ωB97X-D3(BJ) gives an intermediate of the gas-phase ligand exchange WOF4 + Al(CH3)2Cl → WOClF3 + Al(CH3)2F (singlet, with both the old and the new bonds) a d(W–F) for the bond broken by the reaction of 2.18 Å, a Mayer bond order of the reaction's scissile W–F bond of 0.31, a d(Al–Cl) for the bond broken by the reaction of 2.39 Å, a Mayer bond order of the reaction's scissile Al–Cl bond of 0.46, a W–Cl distance (bond formed in the reaction) of 2.43 Å and a MBO of the W–Cl bond that forms in the reaction of 0.71.